Simulation summary

We ran HSE06 on the S$_\text{O}$-Ca$_\text{Hf}$ complex in monoclinic HfO$_2$ (No. 14) and found that its metastable transition level above valence band (+3/+2) is 0.93 eV, its metastable transition level below conduction band (+3/+2) is 4.76 eV, its metastable transition level above valence band (+2/+1) is 2.36 eV, its metastable transition level below conduction band (+2/+1) is 3.33 eV, its metastable transition level above valence band (+1/0) is 1.54 eV and its metastable transition level below conduction band (+1/0) is 4.15 eV.